Simulation summary

- trigonal BaOsTeO₆ (space group P312), neutral interstitial Ne, supercell size: 27 atoms: SCAN cell spin magnetic moment 6 μB, max. atomic spin moment ms 1.492 μB
- gamma-GaSe, Ir at the Ga position (site 2 of 2), sublattice concentration 1/14: rVV10 cell spin magnetic moment 2 μB, max. atomic spin moment ms 0.842 μB
- PbZnTe2, neutral Pb vacancy in a sheet, 36-atom cell: PBEsol+D3 cell spin magnetic moment 1.943 μB, max. atomic spin moment ms 0.445 μB
- monoclinic CsSrN₉ (space group C2/c), S at the N position (site 2 of 5), sublattice concentration 1/36: r²SCAN+D4 cell spin magnetic moment 1 μB, max. atomic spin moment ms 0.214 μB
- cotunnite HfO₂ (space group Pnma), Cu at the Hf position, sublattice concentration 1/16: TASK cell spin magnetic moment 2.996 μB, max. atomic spin moment ms 0.879 μB
- orthorhombic ScVO₄ (space group Cmcm), Ti at the vanadium position, sublattice concentration 1/6: DFT (PBEsol) cell spin magnetic moment 1 μB, max. atomic spin moment ms 0.183 μB
- orthorhombic CaTiO₃, Ag at the Ti position, sublattice concentration 1/8: DFT (PBEsol) (remark: doubtful) cell spin magnetic moment 0.110 μB, max. atomic spin moment ms 0.036 μB
- Rb2AsOF5 (space group I4mm), neutral Rb vacancy, 36-atom cell: DFT (PBEsol) cell spin magnetic moment 1 μB, max. atomic spin moment ms 0.221 μB
- trigonal Mg₃Cd₂HgS₆ (space group P3m1), Au at the Hg position, sublattice concentration 1/4: DFT (PBEsol) (remark: doubtful: the moment doesn't fit the electron count, so bands are partly filled on this k-mesh) cell spin magnetic moment 0.556 μB, max. atomic spin moment ms 0.132 μB
- triclinic La₂ScFeO₆ (space group P1̄), neutral interstitial Li, supercell size: 30 atoms: r2SCAN meta-GGA (remark: not the ground state) cell spin magnetic moment 14 μB, max. atomic spin moment ms 4.050 μB
- Al5P2Sb3 (space group I-4m2), O substituting for P, 1 in 10: mTASK cell spin magnetic moment 0.998 μB
- cubic ZrNbMn₂ (space group Fm3̄m), Ta at the Nb position, sublattice concentration 1/8: BEEF-vdW (remark: doubtful) cell spin magnetic moment 3.517 μB
- akimotoite (MgSiO₃) (space group R3̄), Zr at the Mg position, sublattice concentration 1/8: r²SCAN+D3(BJ)-ATM cell spin magnetic moment 2 μB, max. atomic spin moment ms 0.936 μB
- monoclinic NaZr₂TiF₁₁ (space group C2/m), neutral interstitial O, supercell size: 30 atoms: SOGGA cell spin magnetic moment 1.999 μB, max. atomic spin moment ms 0.955 μB
- Li2RaGeSe4 (space group I-42m), neutral Ra vacancy, 32-atom cell: DFT (PBEsol) (remark: doubtful: the moment doesn't fit the electron count, so bands are partly filled on this k-mesh) cell spin magnetic moment 1.121 μB, max. atomic spin moment ms 0.074 μB
- rhombohedral HgGeF₆ (space group R3̄), Ag at the Hg position, sublattice concentration 1/4: PBEsol+SOC cell spin magnetic moment 0.985 μB, max. atomic spin moment ms 0.579 μB, maximum absolute site-resolved orbital moment m_orb 0.161 μB